Calculated properties

[r2SCAN] orthorhombic SrTm2O4 (#62): Tm 5d PDOS per atom integrated over occupied states = 1.2, occupied Tm 5d band centre relative to the VBM = -2.11 eV, O 2p PDOS per atom integrated over occupied states = 5.0, occupied O 2p band centre relative to the VBM = -1.48 eV
[r2SCAN] tetragonal HfFe4Zn8 (#139): Hf 5d PDOS per atom integrated over occupied states = 3.6, barycentre of the filled part of the Hf 5d band referenced to the Fermi energy = -2.20 eV, Fe 3d PDOS per atom integrated over occupied states = 6.9, barycentre of the filled part of the Fe 3d band referenced to the Fermi energy = -2.60 eV, Zn 3d PDOS per atom integrated over occupied states = 10, barycentre of the filled part of the Zn 3d band referenced to the Fermi energy = -7.50 eV
[r2SCAN] orthorhombic Ag4Zn (#71): Ag 4d PDOS per atom integrated over occupied states = 9.9, barycentre of the filled part of the Ag 4d band referenced to the Fermi energy = -4.93 eV, Zn 3d PDOS per atom integrated over occupied states = 10, barycentre of the filled part of the Zn 3d band referenced to the Fermi energy = -7.73 eV
[r2SCAN] AgPdSnSe4 (Imma): Ag 4d PDOS per atom integrated over occupied states = 9.8, barycentre of the filled part of the Ag 4d band referenced to the Fermi energy = -4.20 eV, Pd 4d PDOS per atom integrated over occupied states = 8.8, barycentre of the filled part of the Pd 4d band referenced to the Fermi energy = -3.73 eV, Sn 5s PDOS per atom integrated over occupied states = 1.3, barycentre of the filled part of the Sn 5s band referenced to the Fermi energy = -8.23 eV
[r2SCAN] triclinic NbTeO5 (#1): Nb 4d PDOS per atom integrated over occupied states = 2.5, occupied Nb 4d band centre relative to the VBM = -4.07 eV, Te 5s PDOS per atom integrated over occupied states = 1.0, occupied Te 5s band centre relative to the VBM = -8.66 eV, Te 5p PDOS per atom integrated over occupied states = 1.5, occupied Te 5p band centre relative to the VBM = -5.44 eV
[r2SCAN] tetragonal Ni7SiAs2P2 (#139): As 4p PDOS per atom integrated over occupied states = 3.5, barycentre of the filled part of the As 4p band referenced to the Fermi energy = -3.80 eV, P 3p PDOS per atom integrated over occupied states = 3.7, barycentre of the filled part of the P 3p band referenced to the Fermi energy = -4.37 eV
[r2SCAN+rVV10] orthorhombic CsRbTlSb (#44): Cs 5p PDOS per atom integrated over occupied states = 5.9, occupied Cs 5p band centre relative to the VBM = -10.09 eV, Rb 4p PDOS per atom integrated over occupied states = 6.0, occupied Rb 4p band centre relative to the VBM = -13.02 eV, Tl 6s PDOS per atom integrated over occupied states = 1.7, occupied Tl 6s band centre relative to the VBM = -6.22 eV
[r2SCAN+rVV10] hexagonal GdBr2F (#194): Gd 5d PDOS per atom integrated over occupied states = 1.2, occupied Gd 5d band centre relative to the VBM = -2.66 eV, Gd 4f PDOS per atom integrated over occupied states = 7.1, occupied Gd 4f band centre relative to the VBM = -3.76 eV, Br 4p PDOS per atom integrated over occupied states = 5.3, occupied Br 4p band centre relative to the VBM = -1.22 eV